Calculated properties

H adatom on Mo(110) by DFT (PBEsol) (remark: the same calculation in r2SCAN+rVV10 missed its lab check on barriers) => hopping diffusion barrier in the easiest direction 0.109 eV, hopping diffusion barrier in the second easiest direction 0.183 eV
single Co adatom on the Ru_0.75Si_0.25 top layer of Ru(0001) by RPBE (remark: not checked against measurements; the added element's arrangement is assumed) => hopping diffusion barrier in the easiest direction 0.457 eV, barrier for exchange with a surface atom 0.639 eV
a single Ag adatom on Cu(100) under 1.5% of biaxial tension by DFT (PBEsol) (remark: not checked against measurements) => hopping diffusion barrier in the easiest direction 0.484 eV, barrier for exchange with a surface atom 0.946 eV
single Ru adatom on the Ta_0.75W_0.25 top layer of Ta(110) by DFT (PBEsol) (remark: not checked against measurements; the added element's arrangement is assumed) => hopping diffusion barrier in the easiest direction 1.030 eV
Pt/θ-TaN(0001) (single adatom, clean Ta-terminated surface) by RPBE (remark: the same calculation in r2SCAN+rVV10 missed its lab check on barriers) => hopping diffusion barrier in the easiest direction 0.500 eV
Ti/TiC(100) (single adatom, bare surface) by rev-vdW-DF2 (remark: the same calculation in r2SCAN+rVV10 missed its lab check on barriers) => hopping diffusion barrier in the easiest direction 0.453 eV
one Ni atom adsorbed on the (111) face of TiN terminated by NH in place of every atom of the next N plane by r²SCAN+rVV10 (remark: this method missed its lab check on barriers; an idealized termination) => hopping diffusion barrier in the easiest direction 1.127 eV
a single Ta adatom on Pt(111) by RPBE (remark: the same calculation in r2SCAN+rVV10 missed its lab check on barriers) => hopping diffusion barrier in the easiest direction 0.226 eV
a single Cu adatom on Si(100)-(2×1), with one H on each dimer atom by HSE06//r²SCAN+rVV10 (remark: the same calculation in r2SCAN+rVV10 missed its lab check on barriers; the adatom is metastable, as it's lower once it enters or rearranges the surface; it may sink or react before it hops; may depend on the cell and k-mesh) => hopping diffusion barrier in the easiest direction 0.047 eV
a single Co adatom on graphene by rev-vdW-DF2 (remark: the same calculation in r2SCAN+rVV10 missed its lab check on barriers; functionals disagree on its spin) => hopping diffusion barrier in the easiest direction 0.402 eV
single Mo adatom on the Co_0.75Sb_0.25 top layer of Co(0001) by r²SCAN+rVV10 (remark: not checked against measurements; the adatom is metastable, as it's lower once it enters or rearranges the surface; the added element's arrangement is assumed) => hopping diffusion barrier in the easiest direction 0.603 eV, barrier for exchange with a surface atom 0.718 eV
a single Ir adatom on Ir(111) with W in a quarter of its top layer by r²SCAN+rVV10 (remark: not checked against measurements; the program warned about an electronic state; the added element's arrangement is assumed) => hopping diffusion barrier in the easiest direction 1.000 eV
adsorbed Ir monomer on Rh(111) stretched biaxially by 3% by r²SCAN+rVV10 (remark: not checked against measurements; functionals disagree on its spin; the slab's magnetism may be an artefact) => hopping diffusion barrier in the easiest direction 0.255 eV
individual oxygen atom on otherwise adsorbate-free W₂N(001) with a tetragonal β-Mo₂N-type lattice by r²SCAN+rVV10 (remark: this method missed its lab check on barriers; the slab's magnetism may be an artefact; the surface is metastable, as it has a lower form) => hopping diffusion barrier in the easiest direction 0.605 eV, hopping diffusion barrier in the second easiest direction 0.719 eV
one W adatom on W(110) with substitutional Sn at x = 0.25 in the first atomic layer by r²SCAN+rVV10 (remark: not checked against measurements; the added element's arrangement is assumed) => hopping diffusion barrier in the easiest direction 2.331 eV, barrier for exchange with a surface atom 2.019 eV
Mo adatom on V(110) by r²SCAN+rVV10 (remark: this method missed its lab check on barriers; the slab's magnetism may be an artefact) => hopping diffusion barrier in the easiest direction 0.310 eV